DFT results

compound	symmetry	system	theory	remark	result
ordered InTe0.5Se0.375S0.125	-	two-dimensional (2D) nanosheet	DFT (PBEsol)	doubtful	ionization potential (IP) 5.24 eV
NaNCO	R3m	neutral Va_Na defect, 32 atoms per supercell	DFT (PBE)	-	net spin magnetization integrated over the cell 0.997 μ_B; maximum site-projected spin moment 0.088 μ_B